Computed values

A La-for-Al substitution in sapphire (aluminium oxide) (charge 0, atom: Al with 6 O at 1.89 to 1.94 Å, 3.1 Å from the defect) was studied in PBEsol ΔSCF on r2SCAN geometries (remark: such values missed their lab check, which had only other elements), where its Al 2p XPS chemical shift relative to the defect-free host equals -0.24 eV.